DFT results

Within r2SCAN+D3(BJ), C8H6Cl4 in P-1 (remark: doubtful) is found to have a reciprocal of the direction-averaged inverse hole effective mass of 4.651 mₑ.
SnSiO4 in P312 (P312 order with 88% unlike pairs) was studied in rSCAN (remark: doubtful: it includes the strain energy of another functional's geometry), where its configurational energy (P63 ordering taken as zero) equals -1.250 meV/atom.
Within MS1, NaCl-type molybdenum mononitride is found to have a DOS within ~0.2 eV of EF of 0.824 states/eV per atom, a mean Fermi speed of 6.096 10⁵ m/s and a ΔE (vs. P63/mmc phase) of 434.4 meV/atom.
Within DFT-HSE06, MoAu2 in Cmcm is found to have a DOS within ~0.2 eV of EF of 0.605 states/eV per atom.
Within DFT-PBEsol, MgCd2ZnTe4 in R3m is found to have an electron band mass of 0.09 mₑ.
Sr3SnHf2O9 in P4/mmm (at a pressure of 1.5 GPa) was studied in DFT-PBEsol, where its electron band mass equals 0.42 mₑ.
Within DFT-PBEsol, PdAgF4 in C2/m is found to have a DOS within ~0.2 eV of EF of 0.435 states/eV per atom, a VRH shear modulus G of 12.65 GPa, a Young's modulus E in the Hill approximation of 35.73 GPa, a VRH Poisson's ratio of 0.413, a longitudinal acoustic velocity (polycrystalline average) of 3.912 km s⁻¹ and a polycrystalline transverse sound velocity of 1.508 km s⁻¹.
LaInBi2 in P6/mmm was studied in MACE-MPA-0 (machine-learned potential), where its incompressibility equals 45 GPa.